DFT results

At the r2SCAN with HSE06's shift level, a-Ge36As15Se44S5 (at.%) (remark: a learned potential made the glass; this method failed a lab check: Tauc gap, between like materials) shows a calculated Tauc gap of 1.05 eV.
According to r2SCAN+rVV10, a-SiO0.33N1.11 (remark: a learned potential made the glass) has a density of 2.955 g/cm³, a Young's modulus of 217 GPa, a mean coordination of the cations of 4.02, a mean bond length of 1.722 Å and a formation energy of -1.43 eV/atom.
According to r2SCAN with HSE06's shift, amorphous Ta49Ti40Ga11 oxide (remark: a learned potential made the glass) has a calculated Tauc gap of 4.28 eV and a refractive index at 633 nm of 2.210.
At the r²SCAN level, a-(HfO2)0.8(BaO)0.2 (remark: a learned potential made the glass) shows a static dielectric constant of 17.1.
At the r²SCAN level, a-SiO2–HfO2–ZrO2 (40 mol% SiO2, 35 mol% HfO2, 25 mol% ZrO2) (remark: a learned potential made the glass) shows a static dielectric constant of 11.8.
According to r2SCAN with HSE06's shift, a-(SiO2)0.57(MgO)0.43 (remark: a learned potential made the glass) has a calculated Tauc gap of 5.90 eV and a refractive index at 633 nm of 1.569.
According to r²SCAN, a-Si0.38Ca0.35B0.27O1.12N0.26 (remark: a learned potential made the glass) has a static dielectric constant of 7.94.
At the r2SCAN+rVV10 level, a-(La2O3)0.452(Nb2O5)0.287(HfO2)0.261 (remark: a learned potential made the glass) shows a density of 6.157 g/cm³, a Young's modulus of 88.6 GPa, a mean coordination of the cations of 6.60, a mean bond length of 2.301 Å and a formation energy of -3.49 eV/atom.